{"formula": "bare W(110) versus amorphous SiO2 with 4.1 OH per nm²", "case": "initial uptake of (diisopropylamino)silane after the inhibitor aniline (100 Pa; a full layer wherever it stays), precursor at 10 Pa", "xc": "transition-state theory on optB88-vdW//r²SCAN+rVV10 (no better than guessing on published processes)", "remark": "r2SCAN+rVV10 missed its lab check on sticking probabilities; first steps on ideal surfaces, not a film's selectivity; one patch of a glass that a learned potential made; the reference surface relaxed to a lower form; the slab has a lower form; this approach missed its lab check on selectivity; uptake on W(110) may be too high", "log10 of the ratio of the uptake rate on W(110) to that on SiO2 at 150 °C": 0.0, "log10 of the ratio of the uptake rate on W(110) to that on SiO2 at 250 °C": 0.0, "log10 of the ratio of the uptake rate on W(110) to that on SiO2 at 350 °C": 0.1}
{"formula": "4H-carborundum", "case": "N-vacancy pair (NC–VC), lowest-energy configuration for each charge state", "xc": "DD-r²SCAN", "remark": "not checked against measurements", "defect relaxation volume for q = 0 [Å3]": -2.6, "rate of change of formation energy with (001) in-plane biaxial tensile strain at charge 0 [meV/%]": 293, "dE_f/dε for uniaxial stress ∥ [100] (ε > 0 in tension, q = 0, min. over orientations) [meV/%]": -5, "strain sensitivity of the defect formation energy under [100] uniaxial tensile stress, signed maximum over orientations (q = 0) [meV/%]": 178}
{"formula": "H–Si(111) (one H on each surface Si)", "case": "ordered monolayer of the alkene C14H28 (Si-H* + R-CH=CH2 → Si-CH2CH2R*, R = dodecyl), Γ = 5.21 molecules nm⁻², 2/cell", "xc": "rev-vdW-DF2", "remark": "this kind of calculation missed its lab check; such changes were mostly too negative", "work function shift relative to the uncoated surface, from the vacuum potential step in the absence of band bending [eV]": -0.92}
{"formula": "C54 TiSi2(001) / 4 atomic planes of rock-salt TiN(001) / C54 TiSi2(001) junction", "case": "stack read upward, surface cells matched 5:12:5, imposed strain up to 3.9%, close-packed-row misorientation 15° at the first interface and 15° at the second, lattice constants increasing from a to c", "xc": "RPBE", "remark": "the same calculation in r2SCAN missed its lab check; an idealized interface", "adhesion work between TiN and the top TiSi2 [J/m^2]": 1.09}
{"formula": "bare (110) face of tungsten", "case": "HfI4 adsorbed on a full inhibitor layer of acetylacetone (enol) (bound by Hacac → C5H7O2* + ½ H2; 2.7 per nm²), less one molecule per cell,, simulation cell cross-section 1.48 nm²", "xc": "rev-vdW-DF2//r²SCAN+rVV10", "remark": "not checked against measurements", "molecular ΔE_ads (negative for binding) [eV]": -3.22}
{"formula": "C(OH)⁺ + OH + 2e⁻ channel in electron ionization of gas-phase C(OH)2", "xc": "B2GP-PLYP-D3(BJ)//ωB97X-D3(BJ)", "remark": "not checked against measurements", "0 K thermochemical threshold energy [eV]": 12.59}
{"formula": "TiSi2 (titanium disilicide)", "sg": "Fddd", "case": "interstitial O (O_i), most favorable position, O surrounded by 2 Si and 1 Ti atoms, with respect to O in gaseous O2", "xc": "DFT-r2SCAN", "remark": "not checked against measurements", "energy of solution ΔE_sol (ZPE not included) [eV]": -1.05, "solution energy E_sol including zero-point energy [eV]": -1.02}
{"formula": "H_ad on free-standing puckered single-layer SnS", "xc": "rev-vdW-DF2", "remark": "such values missed their lab check", "(−1/+1) level relative to the valence band maximum [eV]": 0.93, "(−1/+1) level's depth below the conduction band minimum [eV]": 0.58, "vacuum-referenced (+1/-1) charge transition level [eV]": -3.87}